DFT results

Al2AsSb in P-4m2 | DFT (PBEsol) | elastic Debye temperature 322.1 K
CuCd2GaS4 in I-42m, #121 | DFT (PBE) | elastic Debye temperature 272.2 K